DFT results

Compound  Case  Method  Remark  Highest zone-center phonon frequency [cm⁻¹]
zinc chloride (ZnCl2)  two-dimensional structure, -0.75% equibiaxial in-plane strain  DFT-PBEsol  without LO-TO splitting  284